Computed values

## hexagonal Ti (P63/mmc), Cd substituting for Ti at the I2 intrinsic stacking fault on (0001)
r2SCAN results
remark: this method probably overstates the magnetism
magnetic moment of Cd (on the site nearest the fault plane): 0.00 μB